Calculated properties

When Eu1 O3 Se1 (P-1, No. 2) is calculated with DFT-r2SCAN, the density is 5.28 g/cm^3 and the energy of cohesion is 4.61 eV/atom.

When WB4 (tungsten tetraboride) (P6_3/mmc, No. 194) is calculated with DFT-PBE, the shear modulus G is 211.3 GPa and the elastic modulus (E) is 512 GPa.

We ran r2SCAN+rVV10 on Ba1 Mn2 N2 (P-3m1, No. 164) and found that its largest atomic magnetic moment is 3.33 μB, its μ_0M_s is 0.00 T and its magnitude of the spin polarization at the Fermi level is 0.0 %.

When NaBF4 (sodium borofluoride) (I-4, No. 82) is calculated with DFT-r2SCAN, the density is 1.42 g/cm^3 and the energy of cohesion is 4.91 eV/atom. As measured, NaBF4 (phase not stated) has a density of 2.47 g/cm³ (298 K, orthorhombic crystals).

When Cs2Ti2O5 (cesium dititanate) (Fdd2, No. 43) is calculated with r2SCAN+U, the density is 3.72 g/cm^3 and the signed distance to the hull of all other phases (positive above) is 101 meV/atom.

When Li5Cu3S4 (P-42m) is calculated with r2SCANh, the magnetic moment per atom is 0.00 μB/atom.

When Cu3 Na5 O6 (C2, No. 5) is calculated with DFT-r2SCAN, the formation energy per atom is -1.18 eV/atom.

When Ag2CO3 (disilver carbonate) (P-62m, No. 189) is calculated with r2SCAN+D4, the magnetic moment per atom is 0.00 μB/atom.